When an F atom (bonded to Sn, and to 2 Cu of the surface) of intact adsorbed SnF4 on bare Cu(111) (coverage 1.14 per nm²) is calculated with r²SCAN+rVV10 (remark: partly dissociated, with a bond stretched by over 18%), the d_F-Sn is 2.21 Å, the shortest adsorbate–surface F–Cu distance is 2.22 Å, the largest F(adsorbate)–Cu(surface) bond distance is 2.26 Å and the height above the topmost non-hydrogen atom of the adsorbate-free surface is 1.7 Å.